At the transition-state theory on r²SCAN+rVV10 level, the reaction [C6H6N]* + GaCl3 → Cl* + [C6H6N]GaCl2 at a full inhibitor layer of aniline (bound by aniline + OH* → C6H6N* + H2O; 4.2 per nm²) on OH-terminated amorphous HfO₂ (6.7 OH nm⁻²) (lateral cell area 1.19 nm², under 10 Pa of gas) (remark: not checked against measurements; from a constrained structure, not a true saddle; one patch of a glass that a learned potential made; the top may be a constrained point on the way into the layer; with estimated vibrations) shows an E_a(from adsorbed state, 250 °C) in the Arrhenius rate law of 1.04 eV, a log10 of the first-order pre-exponential factor for reaction of the adsorbed species in s⁻¹ at 250 °C of 13.1, a log10(k/s⁻¹) from the adsorbed state at 250 °C of 3.1 and a log10 of the reaction probability at 250 °C of -4.7. At the r²SCAN+rVV10 level, the reaction CCTBA → Co2(CO)6* + C6H10* (CCTBA = dicobalt hexacarbonyl tert-butylacetylene) at a full inhibitor layer of butanethiol (bound by BuSH → C4H9S* + ½ H2; 5.6 per nm²) on clean TiN(100) (surface cell area 1.78 nm²) (remark: not checked against measurements; a structure isn't fully relaxed; a surface atom is drawn up, over an unknown barrier; from a constrained structure, not a true saddle; its electronic state is in doubt; the reference layer relaxed to a lower form) shows an energy of the transition state with respect to the separated reactants of 6.32 eV and an energy barrier with respect to the adsorbed state of 6.91 eV.